Within DFT-PBEsol, Se substituting for As (next to 4 Ga) in Ga2AlPAs2 (P3m1) (1 in 8) is found to have a computed widest gap in the density of states around EF of 0.664 eV and a computed highest occupied to lowest unoccupied eigenvalue gap of 0.000 eV. zinc-blende gallium monoarsenide (F4̄3m) was studied in DFT-r2SCAN, where its a-axis lattice constant equals 5.667 Å, its ρ_calc equals 5.278 g/cm³, its mean nearest-neighbour distance equals 2.454 Å and its minimum atomic pair distance r_min equals 2.454 Å. Experiment gives it a = 5.65 Å (300 K) and a density of 5.32 g/cm³ (zincblende, 300 K). Within PBE+D3(BJ), a two-dimensional crystal of 2H-niobium(IV) sulfide (3-layer slab) is found to have a cleaving energy of 0.6 J m⁻². Within DFT-r2SCAN, neutral antisite Ta on the Si sublattice (TaSi) (next to 3 Mo, 5 Si and 2 Ta) in TaWMoSi₆ (Cm) (27-atom simulation cell) is found to have a DOS within ~0.4 eV of EF of 0.206 states/eV per atom. Within SevenNet-0 (machine-learned potential), a neutral O vacancy (next to 3 Zr) in Zr3SiO8 (Cmmm) (24-atom cell, from the pure elements) is found to have a ΔEf of 5.6 eV. Within DFT-PBE, I substituting for Se (ISe) (site 2 of 5) in ordered Hf₀.₇₅Zr₀.₂₅Se₁.₂₅Te₀.₇₅ (Pm) (1 out of 10) (remark: doubtful: it includes the strain energy of another functional's geometry) is found to have a substitution energy of 0.5 eV. Within DFT (LDA), a neutral N self-interstitial (Nᵢ) in rock-salt gallium mononitride (Fm3̄m) (Ga-rich case, periodic cell with 32 atoms) (remark: doubtful: it includes the strain energy of another functional's geometry) is found to have a ΔEf of 2.5 eV. Within DFT-PBE, a thin film exposing the (110) face of Fe (elemental iron) (~8 Å thick) is found to have a net spin moment of 2.5 μ_B/atom. Within DFT-r2SCAN, PtNiCu₂ (Cm) (remark: doubtful: it includes the strain energy of another functional's geometry) is found to have a formation energy of -0.1 eV per atom. ordered Al₀.₆In₀.₄As₀.₆Sb₀.₄ (Cm) was studied in DFT-PBEsol, where its ρ_calc equals 4.732 g/cm³, its mean nearest-neighbour distance equals 2.540 Å, its a-axis lattice constant equals 14.12 Å, its lattice constant b equals 4.273 Å, its lattice parameter c equals 10.41 Å and its lattice angle β of the conventional cell equals 119.5 degrees. Hf₂CoCuGe₂ (R3m) was studied in DFT-PBEsol (remark: without LO-TO splitting), where its highest-frequency Γ mode without LO–TO splitting equals 266 cm⁻¹. Within PBEsol+D3(BJ), a neutral H interstitial in Li3Sb (Fm-3m) (32-atom cell) is found to have a computed widest gap in the density of states around EF of 0.269 eV and a computed highest occupied to lowest unoccupied eigenvalue gap of 0.000 eV. In experiments on undoped Li3Sb (β, Fm-3m), the band gap is 1.25 eV. ordered Ba₀.₅Sr₀.₅Ti₀.₅Hf₀.₅O₃ (I4̄) was studied in DFT-PBEsol, where its ρ_calc equals 6.979 g/cm³, its mean nearest-neighbour distance equals 2.130 Å, its a-axis lattice constant equals 5.681 Å, its lattice parameter c equals 8.071 Å, its avg. distance from Sr to its 12 NNs equals 2.846 Å and its avg. distance from Ba to its 12 NNs equals 2.848 Å. a (100)-oriented NbNiAl₂ surface (I4̄m2) (3.8 Å thick film) was studied in DFT-PBE, where its surface formation energy equals 1.7 J m⁻². Ga substituting for Zn in NaZnAs (P4/nmm) (1 in 8) was studied in SevenNet-l3i5 (machine-learned potential), where its substitution energy equals 0.2 eV. Within DFT-PBEsol, N substituting for O (NO) in tausonite (strontium titanium trioxide) (N doping level: 8.33%) is found to have an a-axis lattice constant of 3.901 Å, a mean dopant-site bond length (CN = 2) of 1.952 Å and an atomic volume change ΔΩ/Ω0 of 1.071 %. CaCdBr₄ (P2/m) was studied in PBE+D3(BJ), where its volume equals 30 A^3/atom. Within PET-OMat-S+D3(BJ) (machine-learned potential), ordered WS₁.₅Se₀.₅ (P2/m) is found to have a volume of 18 A^3/atom. a (010)-oriented ordered Ga₀.₅Al₀.₅BN₂ surface (Cm) (5.7 Å thick film) was studied in DFT-PBE, where its CBM depth below vacuum equals 2.9 eV. Na₆AsPS₈ (P4̄) was studied in PBE+D3 (remark: doubtful: the cell and its end members may not have kept one structure), where its energy relative to the composition-weighted average of Na₃PS₄ and Na₃AsS₄ in their P4̄21c forms equals 0.780 meV per atom. Within CHGNet 0.3.0 (machine-learned potential), a (112̄0)-oriented L11 CoPt surface (9.3 Å thick film) is found to have a surface formation energy of 1.3 J m⁻². Within DFT-HSE06, a (100)-oriented ordered Hf₀.₅Ti₀.₅O₂ surface (C2) (9.7 Å thick film) is found to have an IP of 8.7 eV. A neutral vacancy on the Pt sublattice (VPt) in FeSi-type PtAl (32-atom simulation cell) was studied in DFT-PBEsol (remark: doubtful), where its DOS within ~0.4 eV of EF equals 0.199 states/eV per atom. Within DFT-HSE06, a (101̄0)-oriented 2H-carborundum surface (P6₃mc) (10.7-Å-thick slab passivated with hydrogen) is found to have a computed E_gap of 3.7 eV. When bulk SiC (2H, P63mc) is measured, the band gap is 3.2 eV.